Compound, Theory, Remark, Computed energy gap including band-tail states [eV]
amorphous Ga-Sn-Zn oxide (Ga:Sn:Zn = 1:2:4), HISS, a learned potential made the glass; larger cells give narrower gaps, 3.35